Simulation summary

1. ordered Sn0.5Ge0.3Si0.2 in Cm, #8, +1% biaxial strain in the (001) plane: DFT (PBE) calculated energy gap 0.00 eV
2. ordered Sc0.4In0.4Al0.1Ga0.1N in Pm, #6: HSEsol calculated energy gap 2.92 eV
3. PdTe2, nanosheet, -1% biaxial strain in its plane: r2SCAN meta-GGA calculated energy gap 1.49 eV
4. Cs3PtF5 in P4/mbm, #127: DFT (PBEsol) calculated energy gap 2.69 eV
5. PtP2 in C2/c, #15: DFT (PBE) (remark: doubtful: the k-points may have missed a band edge, or a crossing of bands) calculated energy gap 0.22 eV
6. Al2NP in R-3m, #166, +1.5% uniaxial strain along [1-100], other dimensions held: DFT (PBEsol) calculated energy gap 0.00 eV
7. Ru2Ir3Si10 in I4/mmm: DFT (PBE) calculated energy gap 0.00 eV
8. alpha-GeTe in R3m, #160: PBE0@PBE calculated energy gap 1.10 eV; vs measured: optical gap = 0.8 eV (crystalline, approximate absorption edge, probably Burstein-shifted above the true gap)
9. ordered AlP0.25As0.75 in P-43m, #215, +1% uniaxial strain along [001]: HSE06@PBE calculated energy gap 1.96 eV
10. MnSeO4 in Cmcm, #63, spins alternating (001) planes: r2SCAN0 calculated energy gap 3.83 eV
11. GeSi3O8 in Immm: WC calculated energy gap 3.38 eV
12. ordered In0.125Ga0.875P0.125As0.875 in Cm, #8, +3% biaxial strain in the (001) plane, other dimensions held: PBEsol+D3(BJ) calculated energy gap 0.00 eV
13. Cs2HgSe in Fm-3m, #225: revTPSS calculated energy gap 1.82 eV
14. Cs2ScTlCl6 in Fm-3m, #225, +1.6% biaxial strain in the (001) plane, other dimensions held: HSE06 hybrid DFT calculated energy gap 4.70 eV
15. MgO in Fm-3m, +1.5% uniaxial strain along [110]: GW (G0W0 from PBE) calculated energy gap 6.70 eV; vs measured: unstrained MgO (rocksalt, Fm-3m): band gap = 7.5 eV (approximate value)
16. LaYAl2O6 in I-42m, #121: WC calculated energy gap 3.60 eV